r2SCAN+U+rVV10 run on Ca5CuO6 in C2/m, (131) surface finished: valence band maximum below the vacuum level = 4.1 eV
r2SCAN+rVV10 run on ZnB₂O₄ (zinc metaborate) in #82 (remark: no self-trapped carrier was found) finished: self-trapping energy EST for electrons = 0.00 eV
r²SCAN run on As3 Co1 Fe4 Se1 in #8 finished: net magnetization = 1.4 Bohr magnetons per atom
r²SCAN run on Al6 B24 Ba1 W24 in #111, (001) surface, alt. termination finished: surface energy per unit area = 0.9 J/m^2
the study of a defect (r2SCAN, against HSE06's band edges) run on CuZn2AlS4 in Pmn21, Ni on Cu's site finished: E_form (mid-gap Fermi level, growth conditions favoring the defect) = 0.50 eV
DD-r2SCANH with spin-orbit coupling run on Li5 O4 Tl1 in #137 finished: smallest vertical gap relative to the band gap Eg, both from DD-r2SCANH = 0.00 eV
r²SCAN run on Ni2 O12 Th7 in #164 finished: K0 = 179 GPa
r2SCAN+rVV10 run on Cu2ReCl6 in P21/c finished: average volume per atom = 21 Å3/atom